First-principles data

crystal & space group & case & method & remark & electron effective mass [electron masses] \\
\hline
WMo3O12 & Pm & +3.6% shear strain between [100] and [001] & DFT-PBE & - & 0.89 \\
Mg3ZnO4 & Cm & - & DFT (LDA) & - & 0.31 \\
ordered SiS0.5Se1.5 & C2, No. 5 & - & DFT-PBEsol & - & 0.49 \\
F4MoN2Si & Amm2, No. 38 & - & PBE+D3(BJ) & doubtful & 2.19 \\
Al2Ga3InN6 & P3m1, No. 156 & +2.4% biaxial strain in the (0001) plane & DFT-PBE & - & 0.17 \\
MoO6TeZn & - & ultrathin sheet & DFT-PBEsol & - & 0.96 \\
clinopyroxene GeMgO3 & C2/c, No. 15 & +3.6% uniaxial strain along [001] & DFT-PBE & - & 0.35 \\
N2SiZn & R3m, No. 160 & - & RPBE+U & - & 0.25 \\